Computed values

trigonal Sn2GeSSe5 (P3m1) by r2SCAN+rVV10 => mean atomic volume 24.6 Å3/atom